Calculated properties

- β-gallium oxide [#12], nearest-neighbor Si_Ga–Zn_Ga pair, charge state 0, 4-fold coordinated Ga site, C1 symmetry: RPBE at r2SCAN's lattice ⟨d(Si–O)⟩ over 4 O neighbors of the defect Si 1.656 Å
- HfZrO4 (HZO) [#7], nearest-neighbor Si_Hf–O_i pair, polar ortho. phase, Hf and Zr (001) planes stacked alternately, O site of coordination number 3, net charge -2, C1 defect symmetry: RPBE at r2SCAN's lattice ⟨d(Si–O)⟩ over 4 O neighbors of the defect Si 1.695 Å